A neutral Se vacancy (site 2 of 3) in Ta2PdSe6 (C2/m) (27-atom cell, from the pure elements) was studied in HSE06 hybrid DFT (remark: doubtful: it includes the strain energy of another functional's geometry), where its formation energy equals 2.28 eV. Within DFT-LDA, neutral Va_Te (site 3 of 4) in MgHg4SeTe4 (Imm2, #44) (30-site supercell, all Δμ = 0 relative to the elemental phases) (remark: doubtful: it includes the strain energy of another functional's geometry) is found to have a formation energy of 3.20 eV. Within r2SCAN+D3(BJ)+SOC, neutral Ga_i in InGa2As3 (P-4m2, #115) (24-site supercell, all Δμ = 0 relative to the elemental phases) (remark: doubtful: it includes the strain energy of another functional's geometry) is found to have a formation energy of 2.78 eV. Within SCAN, neutral Va_Ge (next to 4 Si) in ordered Ge1.5Si3.5C (P3m1, #156) (48-site supercell, all Δμ = 0 relative to the elemental phases) (remark: doubtful: it includes the strain energy of another functional's geometry) is found to have a formation energy of 1.89 eV.